Calculated properties

Compound & Symmetry & Functional & Reflectivity at 450 nm [%] & Reflectivity at 550 nm [%] & Reflectivity at 633 nm [%] & Reflectivity at 650 nm [%] \\
\hline
Ca$_3$IrGa$_3$Ge$_2$ & #189 & DFT (r2SCAN) & 50 & 53 & 49 & 48 \\